DFT results

| Crystal | Symmetry | Theory | Result |
|---|---|---|---|
| InCuAg₂Se₄ | I-42m, no. 121 | r²SCAN | average Bader volume per Ag atom 21.5 Å³; average Bader volume per Cu atom 14.0 Å³; average Bader volume per In atom 18.8 Å³; average Bader volume per Se atom 26.9 Å³ |
| Fe₂Ba₂P₂N | C2/m, no. 12 | r²SCAN | average Bader volume per Ba atom 25.5 Å³; average Bader volume per Fe atom 12.4 Å³; average Bader volume per P atom 27.1 Å³; average Bader volume per N atom 14.6 Å³ |
| MgBiFrTe₃ | P2₁/m, no. 11 | r²SCAN+rVV10 | average Bader volume per Fr atom 45.0 Å³; average Bader volume per Bi atom 26.9 Å³; average Bader volume per Mg atom 7.3 Å³; average Bader volume per Te atom 51.5 Å³ |
| PdPtTe3 | R-3 | r²SCAN+rVV10 | average Bader volume per Pd atom 18.8 Å³; average Bader volume per Pt atom 21.2 Å³; average Bader volume per Te atom 27.8 Å³ |
| Co₂ZnO₄ | Fd-3m, no. 227 | r²SCAN+U | average Bader volume per Zn atom 10.2 Å³; average Bader volume per Co atom 7.2 Å³; average Bader volume per O atom 10.3 Å³ |
| Ni₅GeP₂ | Immm, no. 71 | r²SCAN | average Bader volume per Ni atom 10.6 Å³; average Bader volume per Ge atom 14.8 Å³; average Bader volume per P atom 13.4 Å³ |
| Al₈PtY₂ | P4/mmm, no. 123 | r²SCAN | average Bader volume per Y atom 15.6 Å³; average Bader volume per Pt atom 39.6 Å³; average Bader volume per Al atom 16.7 Å³ |
| C₁₆H₆CoN₁₀ | P2₁/c, no. 14 | r²SCAN+rVV10 | average Bader volume per Co atom 8.8 Å³; average Bader volume per C atom 9.1 Å³; average Bader volume per N atom 20.3 Å³; average Bader volume per H atom 6.1 Å³ |
| AuAg₅ | P-62m, no. 189 | r²SCAN | average Bader volume per Ag atom 16.8 Å³; average Bader volume per Au atom 19.9 Å³ |
| Np₂H₄S | R-3m, no. 166 | r²SCAN | average Bader volume per Np atom 19.3 Å³; average Bader volume per H atom 7.1 Å³; average Bader volume per S atom 23.2 Å³ |
| NbHfSi | I4/mmm, no. 139 | r²SCAN | average Bader volume per Hf atom 15.3 Å³; average Bader volume per Nb atom 15.9 Å³; average Bader volume per Si atom 21.9 Å³ |
| Pu₃Sr₅O₁₂ | Amm2, no. 38 | r²SCAN+U | average Bader volume per Sr atom 16.8 Å³; average Bader volume per Pu atom 15.7 Å³; average Bader volume per O atom 15.3 Å³ |
| CaSrAs₂ | P-62m, no. 189 | r²SCAN+rVV10 | average Bader volume per Sr atom 19.8 Å³; average Bader volume per Ca atom 15.7 Å³; average Bader volume per As atom 38.9 Å³ |
| InSnP14 | Pnma | r²SCAN | average Bader volume per In atom 23.0 Å³; average Bader volume per Sn atom 28.1 Å³; average Bader volume per P atom 22.0 Å³ |
| LaTa4Ge2 | Cmmm | r²SCAN | average Bader volume per La atom 21.4 Å³; average Bader volume per Ta atom 18.5 Å³; average Bader volume per Ge atom 22.0 Å³ |
| Zn₆ZrMg₂ | P6/mmm, no. 191 | r²SCAN | average Bader volume per Mg atom 6.4 Å³; average Bader volume per Zr atom 15.7 Å³; average Bader volume per Zn atom 20.2 Å³ |